Computed values

We ran r2SCAN+rVV10 on the neutral O vacancy (V$_{\mathrm{O}}$) in SrGa$_{2}$B$_{2}$O$_{7}$ (space group Cmcm) (O-rich growth conditions) and found that its energy of formation is 4.60 eV. When the neutral In vacancy (V$_{\mathrm{In}}$) in In$_{4}$As$_{3}$S (space group I$\bar{4}$2m) (In-rich growth conditions) is calculated with r2SCAN+rVV10, the energy of formation is -0.81 eV. We ran DFT-r2SCAN on the neutral O vacancy (V$_{\mathrm{O}}$) in YNiO$_{3}$ (space group Pnma) (O-rich growth conditions) and found that its energy of formation is 2.85 eV. When a neutral Pt vacancy in Pt2SnSi2 (space group P63/mmc) (Pt-rich) is calculated with DFT-r2SCAN, the energy of formation is 2.52 eV. When the neutral Te vacancy (V$_{\mathrm{Te}}$) in Li$_{2}$SrSnTe$_{4}$ (space group I$\bar{4}$2m) (Te-rich growth conditions) is calculated with r2SCAN+rVV10, the energy of formation is 1.34 eV. We ran DFT-r2SCAN on the neutral O vacancy (V$_{\mathrm{O}}$) in Ca$_{2}$RuO$_{4}$ (space group P2$_{1}$/c) (O-rich growth conditions) and found that its energy of formation is 3.83 eV. We ran DFT-r2SCAN on the neutral Sn vacancy (V$_{\mathrm{Sn}}$) in TiSnO$_{4}$ (space group Cmmm) (Sn-rich growth conditions) and found that its energy of formation is 10.28 eV. When the neutral Mn vacancy (V$_{\mathrm{Mn}}$) in Mn$_{5}$Al (space group Cmmm) (Mn-rich growth conditions) is calculated with DFT-r2SCAN, the energy of formation is 1.50 eV. When the neutral O vacancy (V$_{\mathrm{O}}$) in beta-Ni$_{2}$P$_{2}$O$_{7}$ (O-rich growth conditions) is calculated with r2SCAN+U, the energy of formation is 3.98 eV. We ran DFT-r2SCAN on the neutral O vacancy (V$_{\mathrm{O}}$) in double perovskite Bi$_{2}$NiMnO$_{6}$ (space group P2$_{1}$/c) (O-rich growth conditions) and found that its energy of formation is 3.29 eV. When the neutral O vacancy (V$_{\mathrm{O}}$) in HgMoO$_{4}$ (space group I4$_{1}$/a) (O-rich growth conditions) is calculated with DFT-HSE06, the energy of formation is 2.93 eV. When the neutral Al vacancy (V$_{\mathrm{Al}}$) in Sr$_{3}$Al$_{3}$N$_{5}$ (space group P$\bar{1}$) (Al-rich growth conditions) is calculated with DFT-r2SCAN, the energy of formation is 7.06 eV. We ran DFT-r2SCAN on the neutral Cu vacancy (V$_{\mathrm{Cu}}$) in roquesite (CuInS$_{2}$) (Cu-rich growth conditions) and found that its energy of formation is 0.67 eV. When the neutral O vacancy (V$_{\mathrm{O}}$) in AgBO$_{2}$ (space group Cc) (O-rich growth conditions) is calculated with DFT-r2SCAN, the energy of formation is 3.83 eV. When the neutral Cu vacancy (V$_{\mathrm{Cu}}$) in Cu$_{7}$Ag (space group P4/mmm) (Cu-rich growth conditions) is calculated with DFT-r2SCAN, the energy of formation is 0.89 eV. When the neutral Sb vacancy (V$_{\mathrm{Sb}}$) in monoclinic Sr$_{2}$ScSbO$_{6}$ (Sb-rich growth conditions) is calculated with r2SCAN+rVV10, the energy of formation is 12.61 eV. We ran DFT-r2SCAN on the neutral Cu vacancy (V$_{\mathrm{Cu}}$) in Ti$_{2}$Cu (space group I4/mmm) (Cu-rich growth conditions) and found that its energy of formation is 1.27 eV. We ran DFT-r2SCAN on the neutral O vacancy (V$_{\mathrm{O}}$) in Ba$_{2}$NiOsO$_{6}$ (space group Fm$\bar{3}$m) (O-rich growth conditions) and found that its energy of formation is 3.42 eV. We ran DFT-r2SCAN on the neutral N vacancy (V$_{\mathrm{N}}$) in ZnHf$_{4}$N$_{3}$ (space group P6$_{3}$/mmc) (N-rich growth conditions) and found that its energy of formation is 3.58 eV. We ran DFT-r2SCAN on the neutral Cu vacancy (V$_{\mathrm{Cu}}$) in SrCu$_{4}$Ag (space group Cmmm) (Cu-rich growth conditions) and found that its energy of formation is 0.63 eV. We ran DFT-r2SCAN on the neutral Ca vacancy (V$_{\mathrm{Ca}}$) in Ca$_{11}$Pt$_{4}$In$_{9}$ (space group Cmmm) (Ca-rich growth conditions) and found that its energy of formation is 1.81 eV. When the neutral Ni vacancy (V$_{\mathrm{Ni}}$) in Fe$_{17}$Ni$_{12}$ (space group I$\bar{4}$3m) (Ni-rich growth conditions) is calculated with DFT-r2SCAN, the energy of formation is 1.45 eV. When a neutral Mg vacancy in Mg4Ag3Sn (space group R-3m) (Mg-rich) is calculated with DFT-r2SCAN, the energy of formation is 0.61 eV. We ran DFT-r2SCAN on the neutral Mn vacancy (V$_{\mathrm{Mn}}$) in TmMnGe (space group Pnma) (Mn-rich growth conditions) and found that its energy of formation is 1.15 eV. When the neutral Y vacancy (V$_{\mathrm{Y}}$) in YRh$_{3}$B$_{2}$ (space group P6/mmm) (Y-rich growth conditions) is calculated with DFT-r2SCAN, the energy of formation is 3.78 eV. We ran DFT-r2SCAN on the neutral Cr vacancy (V$_{\mathrm{Cr}}$) in Cr$_{12}$Rh$_{17}$ (space group I$\bar{4}$3m) (Cr-rich growth conditions) and found that its energy of formation is 1.17 eV. We ran DFT-r2SCAN on the neutral Ti vacancy (V$_{\mathrm{Ti}}$) in TiRe$_{3}$ (space group Immm) (Ti-rich growth conditions) and found that its energy of formation is 3.73 eV. When the neutral O vacancy (Vac$_{\mathrm{O}}$) in PdV$_{2}$O$_{6}$ (space group C2/c) (O-rich growth conditions) is calculated with r2SCAN+U, the energy of formation is 3.61 eV. We ran DFT-r2SCAN on the neutral Fe vacancy (V$_{\mathrm{Fe}}$) in MnFe$_{2}$Sn$_{3}$ (space group Cmmm) (Fe-rich growth conditions) and found that its energy of formation is 0.53 eV. We ran DFT-r2SCAN on the neutral Mn vacancy (V$_{\mathrm{Mn}}$) in Mn$_{2}$Pt$_{5}$Ge (space group Pbam) (Mn-rich growth conditions) and found that its energy of formation is 1.74 eV. When a neutral Al vacancy in AlSiTe (space group R-3m) (Al-rich) is calculated with DFT-r2SCAN, the energy of formation is 2.18 eV. We ran DFT-r2SCAN on the neutral Zn vacancy (V$_{\mathrm{Zn}}$) in Zn$_{5}$Se$_{4}$S (space group I$\bar{4}$) (Zn-rich growth conditions) and found that its energy of formation is 3.81 eV.